Computed values

| Formula | Symmetry | Case | Functional | Average outward breathing displacement of the defect's nearest neighbours [Å] | Maximum change in position of a host atom [Å] |
|---|---|---|---|---|---|
| LaAlO3 | Imma | neutral La vacancy, 40-atom cell | GGA-PBEsol | 0.096 | 0.304 |
| thorium cobalt silicide (ThCoSi₃) | I4mm | Th_Co⁰ defect, 25-atom cell | r²SCAN | 0.339 | 0.995 |
| W₃MoSe₇Te | P3m1 | V_Se⁰ defect (site 6 of 7), 36-atom cell | rev-vdW-DF2 | -0.006 | 0.073 |
| chalcopyrite copper indium diselenide | - | V_In⁰ defect, 32-atom cell | GGA-PBEsol | -0.199 | 0.214 |
| Ti₂SiGe | Pmmm | Ge_Ti⁰ defect (site 2 of 2), 32-atom cell | GGA-PBE | 0.018 | 0.203 |
| SnSi₃O₈ | Immm | Sn_Si⁰ defect (4-fold site), 36-atom cell | GGA-PBE | 0.217 | 0.225 |
| Ge2Si | P3m1 | neutral Si-on-Ge antisite (site 8 of 8), 36-atom cell | GGA-PBE | -0.044 | 0.046 |
| hafnium titanium selenide (HfTiSe₄) | P3̄m1 | Ti_Hf⁰ defect, 24-atom cell | PBE+D3(BJ) | -0.070 | 0.070 |
| Cr₄S₃Se₃ | R3 | V_Cr⁰ defect (site 3 of 4), 30-atom cell | r²SCAN | -0.016 | 0.202 |
| cubic potassium tantalate | - | V_O⁰ defect, 40-atom cell | r²SCAN | 0.066 | 0.066 |
| Cd₂SSe | Pm | S_Se⁰ defect (site 4 of 4), 32-atom cell | GGA-PBE | -0.084 | 0.098 |
| Ge3Sb2Se3Te3 | Cm | neutral Te vacancy (next to 2 Ge and 3 Sb), 33-atom cell | r²SCAN | -0.308 | 1.347 |
| platinum germanide (Pt₂Ge) | P31m | V_Ge⁰ defect (site 1 of 2), 27-atom cell | GGA-PBEsol | -0.098 | 0.608 |
| Pt₃S₂Se₄ | C2/m | V_Pt⁰ defect (next to 4 S and 2 Se), 27-atom cell | PBE+D3(BJ) | 0.058 | 0.273 |
| Al₄N₂SbP | Pm | V_Al⁰ defect (site 1 of 4), 32-atom cell | GGA-PBE | 0.243 | 0.358 |
| Bi2Al4O9 | Pbam | neutral Bi vacancy, 30-atom cell | GGA-PBEsol | 0.240 | 0.589 |
| zirconium tantalum niobium nitride (ZrTa₂Nb₃N₆) | Cm | V_N⁰ defect (next to 5 Nb and 1 Zr), 36-atom cell | GGA-PBEsol | 0.002 | 0.050 |
| tantalum niobium carbide (TaNbC₂) | P6̄m2 | Nb_Ta⁰ defect, 32-atom cell | DFT-LDA | 0.010 | 0.013 |
| TaPtS₂Se₂ | P3̄m1 | V_Ta⁰ defect, 24-atom cell | PBE+D3(BJ) | -0.088 | 0.110 |
| Hf₂SnSiO₈ | Cmm2 | V_O⁰ defect (site 4 of 4), 24-atom cell | r²SCAN | -0.056 | 0.412 |
| Ga₄SbAs₃ | P4̄3m | V_Ga⁰ defect, 32-atom cell | GGA-PBEsol | -0.342 | 0.704 |
| cobalt tin sulfide (Co₃Sn₂S₂) | R3̄m | Co_Sn⁰ defect (6-fold site), 28-atom cell | GGA-PBEsol | 0.058 | 0.100 |
| tantalum disulfide | R3̄m | V_S⁰ defect (site 1 of 2), 24-atom cell | PBE+D3(BJ) | -0.048 | 0.084 |
| tungsten molybdenum selenide (WMoSe₄) | P6̄m2 | V_Se⁰ defect (next to 3 W), 24-atom cell | r2SCAN+D3(BJ) | -0.078 | 0.094 |